Relaxed structures from a DFT study of an O vacancy near the interface of SiO2 on Ge(001)

They can include metastable forms and reference structures, such as a clean host or a free molecule. Learned potentials proposed many of the starting structures, and made any amorphous part.

A reaction's end (Ge96H6O71Si30), relaxed in r2SCAN:
203
Lattice="11.3532 0 0 0 11.3532 0 -0.0758 -0.4005 28.642" pbc="T T T"
O 11.344 5.696 0.365
O 5.65 11.216 0.378
Ge 9.816 10.116 0.628
Ge 6.935 6.855 0.795
Ge 10.272 4.381 0.881
Ge 6.696 1.122 1.057
Ge 2.007 1.85 1.103
Ge 3.648 3.699 1.054
Ge 4.512 10.048 1.056
Ge 1.137 6.795 1.153
Ge 8.433 5.467 2.165
Ge 11.17 8.587 2.153
Ge 0.06 2.749 2.299
Ge 5.663 8.338 2.317
Ge 8.446 11.283 2.276
Ge 5.464 2.738 2.372
Ge 2.712 5.474 2.44
Ge 2.864 11.302 2.379
Ge 9.822 7.033 3.589
Ge 1.334 9.848 3.65
Ge 9.906 1.337 3.665
Ge 7.03 4.119 3.672
Ge 4.198 6.949 3.719
Ge 7.103 9.787 3.725
Ge 4.23 1.282 3.892
Ge 1.326 4.124 3.891
Ge 8.468 2.729 5.102
Ge 5.648 5.556 5.127
Ge 11.231 5.635 5.122
Ge 2.755 8.41 5.086
Ge 8.489 8.379 5.145
Ge 11.309 11.262 5.111
Ge 5.683 11.197 5.192
Ge 2.784 2.709 5.254
Ge 9.844 4.187 6.539
Ge 4.184 9.8 6.546
Ge 9.909 9.824 6.547
Ge 1.343 1.295 6.6
Ge 7.091 1.307 6.575
Ge 4.236 4.158 6.588
Ge 1.349 7.009 6.553
Ge 7.044 6.983 6.555
Ge 5.656 2.733 7.995
Ge 11.284 2.767 7.95
Ge 2.792 5.587 7.97
Ge 8.45 5.581 7.991
Ge 5.612 8.39 7.957
Ge 11.316 8.431 8.001
Ge 2.783 11.231 7.983
Ge 8.498 11.237 7.981
Ge 4.22 1.296 9.39
Ge 9.903 1.34 9.377
Ge 1.373 4.154 9.386
Ge 7.055 4.173 9.43
Ge 4.211 6.997 9.405
Ge 9.879 6.997 9.412
Ge 1.376 9.847 9.435
Ge 7.033 9.816 9.368
Ge 5.63 -0.133 10.807
Ge 11.316 -0.041 10.824
Ge 2.798 2.719 10.8
Ge 8.483 2.726 10.8
Ge -0.027 5.581 10.813
Ge 5.627 5.594 10.846
Ge 2.823 8.435 10.821
Ge 8.439 8.427 10.817
Ge 7.071 1.284 12.193
Ge 4.216 4.127 12.221
Ge 9.92 4.121 12.211
Ge 1.404 7.025 12.209
Ge 9.843 9.908 12.191
Ge 1.414 1.321 12.288
Ge 7.015 7.051 12.293
Ge 4.223 9.835 12.288
Ge 11.313 8.528 13.521
Ge 5.642 2.652 13.594
Ge 8.474 5.55 13.565
Ge 2.832 5.586 13.61
Ge 2.811 -0.122 13.742
Ge 8.441 -0.078 13.703
Ge -0.003 2.749 13.691
Ge 5.615 8.489 13.805
Ge 9.904 7.051 14.831
Ge 7.068 4.088 14.943
Ge 4.283 1.28 15.14
Ge 9.922 1.314 15.105
Ge 1.36 4.268 15.075
Ge 4.164 7.001 15.148
Ge 1.371 9.786 15.134
Ge 6.985 9.994 15.269
Ge 0.353 6.216 16.216
Ge 3.071 3.042 16.291
Ge 5.514 5.317 16.329
Ge 8.682 8.553 16.283
Ge 8.712 2.986 16.361
Ge 2.231 7.87 16.389
Ge 11.045 10.956 16.519
Ge 5.676 0.139 16.858
H 9.665 4.045 16.914
O 4.224 4.248 16.928
O 10.002 9.572 16.85
O 6.604 5.641 17.714
O 8.097 2.174 17.825
O 2.436 2.34 17.814
O 10.815 6.035 17.76
O 8.261 7.747 17.792
O 4.632 10.347 17.806
H 2.497 8.203 17.854
O 5.643 7.955 18.123
O -0.046 0.016 18.241
Si 6.964 7.053 18.438
Si 6.734 1.68 18.505
O 1.262 4.52 18.709
O 5.795 2.918 18.907
Si 5.162 9.287 18.912
Si 2.179 3.262 19.108
Si 0.113 5.559 19.157
O 8.947 10.627 19.35
Si 10.554 10.726 19.531
O 3.515 3.878 19.747
O 6.475 9.77 19.709
H 3.101 0.381 19.902
O 7.042 0.933 19.894
O 0.775 6.833 19.905
O 4.035 8.805 19.949
O 11.049 9.222 19.859
O 7.307 6.947 20.04
Si 5.054 3.684 20.109
O 10.369 4.827 20.078
O 4.004 0.538 20.197
Si 7.591 10.8 20.199
O 1.486 2.41 20.302
O 5.607 5.165 20.352
O 10.887 0.303 20.814
Si 0.474 8.168 20.767
H 3.923 0.758 21.132
Si 6.871 5.801 21.105
O 9.546 2.551 21.195
Si 9.553 4.17 21.302
O 8.041 4.7 21.25
Si 3.383 8.356 21.341
O 1.846 8.858 21.294
O 3.344 6.731 21.475
O 5.194 2.986 21.57
O 1.628 4.523 21.848
O 7.836 10.615 21.776
Si 10.445 1.396 21.91
Si 1.582 2.881 21.857
O 11.036 7.687 22.104
Si 2.633 5.662 22.47
O 0.364 2.131 22.588
O 2.914 2.377 22.613
O 6.442 6.29 22.604
O 4.175 9.044 22.577
O 10.28 4.557 22.701
Si 4.258 3.25 22.869
O 9.649 0.637 23.097
O 3.831 4.793 23.145
Si 8.157 0.034 23.161
O 7.15 1.278 23.385
O 4.841 0.11 23.542
O 1.739 6.56 23.48
Si 0.335 7.387 23.564
Si 4.328 9.968 23.898
O 5.048 2.682 24.136
O 8.299 5.308 24.113
Si 7.023 6.271 24.13
Si 5.773 1.245 24.225
Si 9.885 5.112 24.162
O 0.59 8.812 24.269
O 10.647 6.511 24.425
O 7.935 10.337 24.366
O 7.49 7.771 24.476
O 2.879 10.153 24.571
O 5.46 9.355 24.893
Si 7.062 9.192 25.101
Si 1.616 9.482 25.308
O 10.205 4.106 25.39
O 6.103 5.701 25.361
O 6.074 0.991 25.801
O 8.284 2.425 26.059
O 0.805 10.574 26.196
O 2.21 8.315 26.259
Si 9.189 3.672 26.579
H 9.658 7.913 26.627
O 7.476 9.206 26.675
Si 6.862 2.044 26.755
O 5.997 3.432 26.837
Si 6.521 4.971 26.772
O 8.153 4.905 26.908
Si 8.648 8.481 27.547
Si 0.809 10.859 27.797
O 9.935 3.24 27.937
Si 2.447 8.357 27.852
O 1.673 0.843 28.074
O 5.935 5.761 28.069
O 7.201 1.462 28.207
O 3.949 8.819 28.203
H 3.927 3.654 28.261
O 2.086 6.915 28.446
O 10.735 -0.322 28.534
O 1.457 9.509 28.478
O 8.083 7.385 28.571

A reaction's end (Ge96H6O71Si30), relaxed in r2SCAN:
203
Lattice="11.3532 0 0 0 11.3532 0 -0.0758 -0.4005 28.642" pbc="T T T"
O 0.005 5.666 0.35
O 5.65 11.196 0.346
Ge 9.823 10.089 0.686
Ge 6.956 6.882 0.779
Ge 10.291 4.353 0.883
Ge 6.715 1.086 1.026
Ge 3.656 3.66 1.029
Ge 4.512 10.024 1.014
Ge 2.009 1.826 1.11
Ge 1.153 6.767 1.127
Ge 8.458 5.471 2.128
Ge 11.187 8.541 2.154
Ge 0.059 2.709 2.295
Ge 5.478 2.7 2.335
Ge 5.656 8.318 2.293
Ge 8.436 11.252 2.295
Ge 2.721 5.434 2.409
Ge 2.868 11.261 2.354
Ge 7.043 4.093 3.619
Ge 9.84 6.985 3.581
Ge 1.348 9.805 3.632
Ge 9.907 1.299 3.658
Ge 4.204 6.903 3.686
Ge 7.095 9.735 3.71
Ge 4.247 1.233 3.856
Ge 1.338 4.08 3.866
Ge 8.46 2.688 5.069
Ge 5.648 5.498 5.087
Ge 11.236 5.57 5.101
Ge 2.756 8.347 5.056
Ge 8.481 8.316 5.116
Ge 11.304 11.203 5.085
Ge 2.786 2.644 5.215
Ge 5.675 11.132 5.162
Ge 7.089 1.232 6.524
Ge 4.238 4.085 6.542
Ge 9.846 4.117 6.509
Ge 1.353 6.937 6.516
Ge 7.044 6.908 6.522
Ge 4.181 9.729 6.514
Ge 9.902 9.752 6.508
Ge 1.344 1.225 6.564
Ge 5.639 2.63 7.934
Ge 11.276 2.681 7.916
Ge 2.783 5.496 7.924
Ge 5.605 8.308 7.915
Ge 11.299 8.341 7.949
Ge 2.766 11.142 7.943
Ge 8.488 11.158 7.937
Ge 8.44 5.49 7.953
Ge 4.197 1.206 9.343
Ge 9.9 1.238 9.337
Ge 1.368 4.061 9.347
Ge 4.208 6.895 9.346
Ge 7.024 9.731 9.322
Ge 7.051 4.034 9.354
Ge 9.876 6.901 9.362
Ge 1.355 9.743 9.379
Ge 5.609 5.43 10.737
Ge 2.789 8.312 10.748
Ge 2.768 2.605 10.767
Ge 8.47 2.608 10.758
Ge 11.309 5.472 10.768
Ge 8.43 8.321 10.752
Ge 5.604 11.129 10.753
Ge 11.3 11.193 10.777
Ge 7.018 6.849 12.137
Ge 9.828 9.789 12.142
Ge 7.046 1.173 12.152
Ge 4.203 4.011 12.166
Ge 9.908 4.001 12.165
Ge 1.392 6.901 12.163
Ge 4.176 9.722 12.189
Ge 1.376 1.2 12.255
Ge 8.478 5.436 13.513
Ge 5.546 8.216 13.537
Ge 11.305 8.403 13.467
Ge 5.645 2.574 13.558
Ge 2.796 5.427 13.569
Ge 8.378 11.107 13.641
Ge 11.282 2.599 13.671
Ge 2.79 11.115 13.691
Ge 9.965 6.881 14.793
Ge 7.072 4.015 14.927
Ge 1.355 4.076 15.05
Ge 4.141 6.877 15.045
Ge 6.922 9.565 14.966
Ge 4.296 1.155 15.063
Ge 9.81 1.178 15.081
Ge 1.331 9.672 15.087
Ge 0.411 6.053 16.19
Ge 8.667 8.355 16.177
Ge 3.102 2.91 16.297
Ge 5.518 5.274 16.294
Ge 2.243 7.764 16.317
Ge 8.655 2.882 16.382
Ge 10.961 10.829 16.44
Ge 5.694 11.049 16.449
O 4.201 4.207 16.798
O 9.816 9.538 16.792
H 9.682 3.896 16.894
H 6.978 0.226 17.085
O 10.885 5.922 17.745
O 8.214 7.608 17.706
O 4.639 10.305 17.716
O 6.468 5.597 17.783
H 2.548 8.078 17.779
O 7.957 2.191 17.861
O 2.548 2.373 17.923
O 5.351 1.715 17.991
O 11.263 -0.058 18.134
O 5.611 7.938 18.15
H 4.475 1.769 18.392
Si 6.917 7.016 18.442
Si 6.699 2.105 18.84
O 1.337 4.548 18.902
Si 5.144 9.298 18.881
Si 2.382 3.365 19.196
Si 0.153 5.607 19.202
O 8.882 10.756 19.294
O 3.799 4.052 19.528
Si 10.489 10.822 19.48
O 6.413 3.489 19.581
O 6.433 9.859 19.659
O 0.743 6.974 19.845
O 6.959 1.027 20
O 7.304 7.035 20.037
O 4.009 8.926 19.958
O 10.935 9.342 19.961
O 10.376 4.966 20.153
Si 7.538 10.892 20.169
Si 5.142 4.027 20.387
O 1.93 2.47 20.466
O 10.835 0.553 20.633
O 5.486 5.511 20.842
Si 0.434 8.266 20.774
O 9.448 2.738 21.225
Si 6.912 6.088 21.297
O 1.802 8.981 21.275
Si 9.542 4.35 21.388
O 8.064 4.971 21.43
Si 3.342 8.494 21.358
O 3.293 6.879 21.558
O 4.916 3.132 21.709
O 7.813 10.634 21.736
Si 10.393 1.549 21.814
O 1.726 4.634 21.874
Si 1.66 2.986 21.981
O 11.039 7.717 22.112
O 0.319 2.271 22.481
Si 2.646 5.798 22.578
O 4.134 9.203 22.582
O 10.316 4.679 22.78
O 6.61 6.693 22.781
O 9.642 0.707 22.974
Si 8.155 0.094 23.094
O 2.783 2.576 23.061
Si 4.173 3.404 23.118
O 7.143 1.336 23.331
O 3.829 4.98 23.346
O 4.804 0.242 23.577
O 1.708 6.65 23.573
Si 0.316 7.488 23.593
Si 4.331 10.09 23.923
Si 5.8 1.333 24.227
O 5.126 2.802 24.249
Si 9.912 5.223 24.245
O 8.324 5.409 24.226
O 0.592 8.943 24.223
Si 7.098 6.431 24.317
O 7.982 10.409 24.315
O 10.633 6.647 24.494
O 2.903 10.229 24.652
O 7.577 7.868 24.843
O 5.507 9.467 24.866
Si 7.099 9.371 25.183
Si 1.606 9.546 25.315
O 10.249 4.197 25.452
O 6.132 5.749 25.454
O 6.152 0.997 25.778
O 8.337 2.451 26.047
O 2.156 8.331 26.236
O 0.768 10.6 26.221
Si 9.225 3.693 26.606
H 9.63 8.117 26.609
O 7.519 9.556 26.749
Si 6.927 2.036 26.753
Si 6.54 4.955 26.835
O 6.039 3.408 26.861
O 8.173 4.894 26.988
Si 8.607 8.626 27.545
Si 2.428 8.35 27.824
Si 0.792 10.853 27.824
O 9.969 3.202 27.945
O 1.665 0.834 28.083
O 7.268 1.424 28.193
H 3.911 3.594 28.227
O 5.915 5.667 28.159
O 3.939 8.808 28.158
O 2.083 6.901 28.413
O 7.925 7.438 28.372
O 1.451 9.495 28.48
O 10.736 -0.338 28.596

A reaction's end (Ge96H6O71Si30), relaxed in r2SCAN:
203
Lattice="11.3532 0 0 0 11.3532 0 -0.0758 -0.4005 28.642" pbc="T T T"
O 11.344 5.695 0.364
O 5.65 11.215 0.378
Ge 9.817 10.115 0.627
Ge 6.935 6.855 0.795
Ge 10.272 4.381 0.881
Ge 6.695 1.121 1.057
Ge 2.007 1.85 1.103
Ge 3.648 3.699 1.053
Ge 4.512 10.047 1.057
Ge 1.137 6.795 1.152
Ge 8.434 5.467 2.164
Ge 11.171 8.586 2.152
Ge 0.06 2.748 2.298
Ge 5.664 8.338 2.318
Ge 8.446 11.283 2.276
Ge 5.465 2.738 2.372
Ge 2.713 5.474 2.438
Ge 2.864 11.301 2.379
Ge 9.822 7.033 3.588
Ge 1.334 9.848 3.65
Ge 9.907 1.337 3.664
Ge 7.031 4.119 3.672
Ge 4.198 6.949 3.719
Ge 7.104 9.787 3.725
Ge 4.231 1.282 3.892
Ge 1.327 4.124 3.89
Ge 8.468 2.729 5.102
Ge 5.649 5.556 5.126
Ge 11.232 5.635 5.122
Ge 2.756 8.409 5.086
Ge 8.489 8.379 5.145
Ge 11.309 11.262 5.11
Ge 5.683 11.197 5.192
Ge 2.785 2.71 5.253
Ge 9.844 4.187 6.538
Ge 4.185 9.8 6.546
Ge 9.909 9.824 6.546
Ge 1.343 1.295 6.599
Ge 7.091 1.307 6.575
Ge 4.236 4.158 6.588
Ge 1.349 7.009 6.552
Ge 7.044 6.983 6.555
Ge 5.657 2.733 7.995
Ge 11.285 2.767 7.95
Ge 2.792 5.587 7.969
Ge 8.451 5.58 7.99
Ge 5.612 8.39 7.957
Ge 11.316 8.431 8.001
Ge 2.783 11.231 7.982
Ge 8.498 11.237 7.981
Ge 4.22 1.296 9.39
Ge 9.904 1.34 9.377
Ge 1.373 4.154 9.385
Ge 7.055 4.173 9.429
Ge 4.211 6.996 9.404
Ge 9.88 6.997 9.412
Ge 1.376 9.847 9.434
Ge 7.033 9.815 9.367
Ge 5.631 -0.133 10.807
Ge 11.316 -0.041 10.824
Ge 2.798 2.718 10.8
Ge 8.483 2.726 10.799
Ge -0.027 5.581 10.812
Ge 5.627 5.594 10.846
Ge 2.823 8.435 10.82
Ge 8.44 8.427 10.816
Ge 7.071 1.284 12.193
Ge 4.216 4.127 12.22
Ge 9.92 4.121 12.21
Ge 1.404 7.025 12.208
Ge 9.843 9.908 12.19
Ge 1.415 1.322 12.288
Ge 7.015 7.051 12.292
Ge 4.223 9.835 12.287
Ge 11.313 8.527 13.52
Ge 5.642 2.652 13.594
Ge 8.474 5.55 13.564
Ge 2.832 5.587 13.609
Ge 2.81 -0.122 13.742
Ge 8.441 -0.078 13.702
Ge -0.003 2.749 13.691
Ge 5.615 8.49 13.804
Ge 9.903 7.051 14.83
Ge 7.068 4.088 14.942
Ge 4.282 1.28 15.14
Ge 9.923 1.313 15.105
Ge 1.359 4.269 15.074
Ge 4.164 7.001 15.148
Ge 1.37 9.785 15.134
Ge 6.985 9.994 15.268
Ge 0.353 6.215 16.216
Ge 3.07 3.042 16.289
Ge 5.513 5.316 16.329
Ge 8.681 8.552 16.283
Ge 8.711 2.986 16.361
Ge 2.231 7.869 16.387
Ge 11.044 10.954 16.52
Ge 5.676 0.139 16.858
H 9.665 4.044 16.914
O 4.223 4.248 16.926
O 10.001 9.572 16.851
O 6.603 5.64 17.714
O 8.097 2.173 17.825
O 2.434 2.341 17.812
O 10.814 6.036 17.76
O 8.258 7.747 17.791
O 4.633 10.347 17.806
H 2.497 8.204 17.852
O 5.641 7.952 18.127
O -0.047 0.016 18.241
Si 6.963 7.052 18.439
Si 6.734 1.68 18.505
O 1.258 4.519 18.71
O 5.797 2.92 18.905
Si 5.161 9.287 18.913
Si 2.178 3.262 19.108
Si 0.111 5.559 19.157
O 8.945 10.628 19.349
Si 10.552 10.727 19.531
O 3.515 3.881 19.742
O 6.474 9.769 19.712
H 3.102 0.384 19.892
O 7.04 0.933 19.895
O 0.774 6.834 19.906
O 4.031 8.811 19.949
O 11.047 9.222 19.859
O 7.308 6.945 20.04
Si 5.053 3.685 20.107
O 10.366 4.829 20.079
O 4.003 0.551 20.189
Si 7.59 10.801 20.2
O 1.488 2.409 20.303
O 5.606 5.165 20.353
O 10.885 0.303 20.814
Si 0.472 8.168 20.768
H 3.919 0.769 21.124
Si 6.87 5.801 21.106
O 9.545 2.551 21.194
Si 9.552 4.17 21.302
O 8.039 4.699 21.253
Si 3.381 8.357 21.341
O 1.844 8.858 21.295
O 3.343 6.733 21.473
O 5.191 2.984 21.567
O 1.628 4.523 21.847
O 7.838 10.616 21.776
Si 10.444 1.396 21.91
Si 1.582 2.881 21.857
O 11.034 7.687 22.105
Si 2.633 5.663 22.467
O 0.364 2.131 22.587
O 2.913 2.377 22.615
O 6.441 6.29 22.605
O 4.174 9.045 22.578
O 10.28 4.557 22.701
Si 4.258 3.251 22.867
O 9.649 0.638 23.098
O 3.832 4.793 23.142
Si 8.157 0.034 23.161
O 7.15 1.279 23.384
O 4.84 0.112 23.541
O 1.739 6.561 23.478
Si 0.335 7.387 23.564
Si 4.327 9.971 23.898
O 5.049 2.684 24.134
O 8.299 5.311 24.113
Si 7.022 6.273 24.131
Si 5.773 1.246 24.224
Si 9.885 5.113 24.163
O 0.59 8.812 24.269
O 10.649 6.51 24.426
O 7.934 10.339 24.366
O 7.487 7.773 24.475
O 2.877 10.156 24.568
O 5.458 9.359 24.893
Si 7.06 9.194 25.101
Si 1.616 9.483 25.307
O 10.204 4.106 25.39
O 6.103 5.702 25.361
O 6.072 0.993 25.8
O 8.283 2.425 26.059
O 0.804 10.575 26.196
O 2.213 8.317 26.258
Si 9.188 3.672 26.579
H 9.655 7.913 26.626
O 7.474 9.206 26.675
Si 6.86 2.044 26.755
O 5.996 3.432 26.837
Si 6.521 4.972 26.773
O 8.153 4.905 26.909
Si 8.647 8.482 27.547
Si 0.809 10.859 27.797
O 9.934 3.239 27.937
Si 2.447 8.357 27.851
O 1.674 0.843 28.074
O 5.934 5.762 28.069
O 7.2 1.461 28.206
O 3.949 8.818 28.205
H 3.926 3.653 28.261
O 2.084 6.915 28.443
O 10.736 -0.321 28.534
O 1.457 9.509 28.477
O 8.083 7.386 28.572

A reaction's end (Ge96H6O71Si30), relaxed in r2SCAN:
203
Lattice="11.3532 0 0 0 11.3532 0 -0.0758 -0.4005 28.642" pbc="T T T"
O 0.004 5.663 0.349
O 5.647 11.194 0.347
Ge 9.826 10.088 0.68
Ge 6.952 6.879 0.784
Ge 10.288 4.352 0.88
Ge 6.712 1.087 1.02
Ge 3.657 3.659 1.031
Ge 4.512 10.021 1.02
Ge 2.01 1.826 1.112
Ge 1.152 6.766 1.123
Ge 8.457 5.468 2.13
Ge 11.187 8.54 2.152
Ge 0.058 2.709 2.293
Ge 5.479 2.698 2.336
Ge 5.656 8.316 2.299
Ge 8.436 11.252 2.288
Ge 2.721 5.436 2.407
Ge 2.868 11.26 2.356
Ge 7.044 4.09 3.622
Ge 9.84 6.983 3.58
Ge 1.348 9.802 3.633
Ge 9.907 1.297 3.656
Ge 4.204 6.902 3.689
Ge 7.098 9.736 3.709
Ge 4.248 1.231 3.857
Ge 1.338 4.08 3.864
Ge 8.461 2.685 5.07
Ge 5.649 5.495 5.088
Ge 11.236 5.569 5.101
Ge 2.756 8.345 5.058
Ge 8.483 8.316 5.116
Ge 11.305 11.202 5.084
Ge 2.787 2.644 5.215
Ge 5.676 11.13 5.163
Ge 7.09 1.23 6.526
Ge 4.24 4.082 6.544
Ge 9.848 4.115 6.509
Ge 1.353 6.935 6.518
Ge 7.046 6.907 6.522
Ge 4.183 9.727 6.515
Ge 9.904 9.751 6.509
Ge 1.345 1.224 6.564
Ge 5.64 2.626 7.938
Ge 11.278 2.68 7.918
Ge 2.786 5.494 7.923
Ge 5.607 8.306 7.917
Ge 2.768 11.142 7.943
Ge 8.49 11.157 7.937
Ge 8.442 5.489 7.954
Ge 11.301 8.34 7.951
Ge 4.198 1.202 9.349
Ge 9.9 1.236 9.339
Ge 1.372 4.058 9.347
Ge 4.211 6.89 9.347
Ge 7.027 9.73 9.322
Ge 7.057 4.03 9.356
Ge 9.878 6.899 9.363
Ge 1.359 9.742 9.379
Ge 5.612 5.424 10.738
Ge 2.794 8.311 10.747
Ge 2.768 2.602 10.773
Ge 8.475 2.605 10.765
Ge 11.314 5.471 10.766
Ge 8.432 8.321 10.754
Ge 5.609 11.125 10.758
Ge 11.301 11.192 10.778
Ge 7.021 6.845 12.135
Ge 9.83 9.79 12.145
Ge 7.045 1.173 12.161
Ge 4.207 4.006 12.169
Ge 9.922 3.998 12.167
Ge 1.395 6.903 12.16
Ge 4.18 9.717 12.193
Ge 1.369 1.2 12.26
Ge 8.491 5.438 13.504
Ge 5.544 8.199 13.543
Ge 11.309 8.403 13.469
Ge 5.645 2.572 13.571
Ge 2.797 5.428 13.56
Ge 8.39 11.116 13.649
Ge 11.291 2.606 13.69
Ge 2.785 11.11 13.684
Ge 9.988 6.864 14.793
Ge 7.089 4.024 14.917
Ge 6.964 9.524 14.955
Ge 4.285 1.135 15.064
Ge 9.81 1.19 15.103
Ge 1.403 4.062 15.057
Ge 4.135 6.863 15.054
Ge 1.334 9.671 15.088
Ge 0.428 6.029 16.193
Ge 8.704 8.334 16.193
Ge 3.13 2.879 16.335
Ge 5.531 5.264 16.29
Ge 2.24 7.761 16.32
Ge 8.618 2.872 16.413
Ge 10.973 10.838 16.445
Ge 5.695 10.995 16.384
O 4.306 4.11 16.821
O 9.83 9.543 16.791
H 6.897 0.297 17.05
H 9.624 3.862 17.005
O 10.876 5.931 17.735
O 8.248 7.617 17.733
O 7.812 2.14 17.811
O 6.48 5.624 17.767
H 2.556 8.082 17.779
O 4.656 10.354 17.756
O 2.403 2.407 17.886
O 11.275 -0.058 18.14
O 5.648 7.978 18.133
O 5.162 1.663 18.269
Si 6.935 7.029 18.444
H 4.767 0.81 18.489
Si 6.622 2.073 18.882
O 1.283 4.544 18.944
Si 5.165 9.309 18.898
Si 2.35 3.364 19.186
Si 0.121 5.622 19.207
O 8.886 10.769 19.287
O 6.385 3.516 19.525
O 3.745 4.104 19.493
Si 10.493 10.832 19.485
O 6.433 9.895 19.686
O 0.725 6.989 19.837
O 7.295 7.036 20.044
O 4.024 8.921 19.958
O 10.924 9.353 19.975
O 7.003 1.052 20.063
O 10.316 5.017 20.149
Si 7.564 10.906 20.194
Si 5.101 4.037 20.328
O 1.938 2.466 20.47
O 10.836 0.564 20.636
O 5.459 5.515 20.809
Si 0.432 8.275 20.775
O 9.458 2.749 21.218
Si 6.881 6.075 21.291
O 1.805 8.994 21.259
Si 9.517 4.362 21.386
O 8.024 4.949 21.439
Si 3.341 8.499 21.357
O 3.282 6.887 21.555
O 4.888 3.138 21.654
Si 10.4 1.564 21.818
O 7.859 10.613 21.751
O 1.72 4.638 21.881
Si 1.667 2.99 21.98
O 11.049 7.721 22.117
O 0.325 2.282 22.487
Si 2.646 5.8 22.575
O 4.131 9.209 22.579
O 10.297 4.693 22.773
O 6.577 6.678 22.776
O 9.657 0.722 22.984
Si 8.179 0.091 23.105
O 2.792 2.583 23.061
Si 4.183 3.411 23.082
O 7.155 1.326 23.318
O 3.841 4.986 23.326
O 4.802 0.255 23.558
O 1.714 6.651 23.58
Si 0.323 7.489 23.598
Si 4.331 10.105 23.915
Si 5.807 1.341 24.204
O 5.158 2.82 24.201
Si 9.902 5.233 24.241
O 8.315 5.422 24.227
O 0.6 8.945 24.225
Si 7.081 6.435 24.308
O 8.002 10.418 24.335
O 10.634 6.651 24.495
O 2.905 10.244 24.65
O 7.566 7.877 24.819
O 5.51 9.489 24.859
Si 7.1 9.377 25.18
Si 1.613 9.553 25.314
O 10.238 4.204 25.447
O 6.122 5.762 25.456
O 6.141 1.011 25.761
O 8.325 2.459 26.042
O 2.169 8.34 26.234
O 0.771 10.604 26.221
Si 9.216 3.7 26.602
H 9.618 8.099 26.605
Si 6.913 2.045 26.743
Si 6.531 4.964 26.833
O 7.51 9.542 26.752
O 6.027 3.417 26.852
O 8.163 4.9 26.988
Si 8.604 8.619 27.545
Si 2.431 8.349 27.823
Si 0.796 10.854 27.824
O 9.96 3.205 27.941
O 1.669 0.835 28.084
O 7.25 1.427 28.182
H 3.914 3.591 28.229
O 5.91 5.674 28.16
O 3.941 8.799 28.166
O 2.075 6.9 28.403
O 7.93 7.44 28.393
O 1.454 9.496 28.479
O 10.739 -0.337 28.596
